Computed values

| formula | space group | method | ε_1 at 633 nm | imaginary part of the relative permittivity at 633 nm |
|---|---|---|---|---|
| Hf8Zn2C3N3 | P-3m1 | DFT (r2SCAN) | -2.9 | 17 |
| ScRuZn | I4mm | DFT (r2SCAN) | 7.3 | 21 |
| ZnGa4Sn | P6/mmm | DFT (r2SCAN) | -50 | 19 |
| LaAuGa3 | Cmcm | DFT (r2SCAN) | -2.3 | 24 |